- Al₄AsPS₃ (P6̄m2, no. 187): PW91 (remark: doubtful: it includes the strain energy of another functional's geometry) mixing enthalpy with respect to P6̄m2 Al₄P₂S₃ and P6̄m2 Al₄As₂S₃ 13.89 meV per atom